{"compound": "MgRh2Sn2", "space_group": "P4/mbm", "method": "r²SCAN", "electric field gradient V_zz at Sn [×10²¹ V/m²]": 6.81, "tin electric field gradient (EFG) asymmetry parameter": 0.62}
{"compound": "HfTiGe", "space_group": "I4/mmm", "method": "r²SCAN", "electric field gradient V_zz at Hf [×10²¹ V/m²]": -13.8, "hafnium electric field gradient (EFG) asymmetry parameter": 0.00, "unsigned quadrupole coupling constant (QCC) of Hf [MHz]": 1124, "highest ν_NQR(Hf) [MHz]": 241, "electric field gradient V_zz at Ti [×10²¹ V/m²]": 1.75, "titanium electric field gradient (EFG) asymmetry parameter": 0.30}
{"compound": "Ca5Te4S", "space_group": "Immm", "method": "r²SCAN+rVV10", "electric field gradient V_zz at S [×10²¹ V/m²]": -1.80, "sulfur electric field gradient (EFG) asymmetry parameter": 0.03, "unsigned quadrupole coupling constant (QCC) of S [MHz]": 3.02, "highest ν_NQR(S) [MHz]": 1.51}
{"compound": "Sr2Cu3Si", "space_group": "Pmm2", "method": "r²SCAN", "electric field gradient V_zz at Si [×10²¹ V/m²]": 1.38, "silicon electric field gradient (EFG) asymmetry parameter": 0.69}